Simulation summary

Task: estimate the SevenNet-l3i5 (machine-learned potential) result for Li₅Bi in R32, No. 155.
Answer: V/N 20.3 Å³/atom

Task: estimate the rVV10 result for the (0001) surface of Ir3Pt in P63/mmc (6.7 Å film).
Answer: near-Fermi-level density of states (DOS, window half-width ≈ 0.2 eV) 1.619 states/eV per atom